With HSE06, we obtain for F in an interstitial position (F$_\text{i}$) in bixbyite In$_2$O$_3$ in Ia$\bar{3}$ (charge 0, spin 1/2, about C1 symmetry, nucleus: In with 5 O at 2.11 to 2.21 Å and 1 F at 2.12 Å, 3.16 Å from the atom with the most spin) (remark: the isotropic part lacks core polarization) an isotropic part of the ¹¹⁵In hyperfine interaction of -12.0 MHz and an axial hyperfine parameter b for indium-115 (with A∥ = a + 2b) of -0.24 MHz.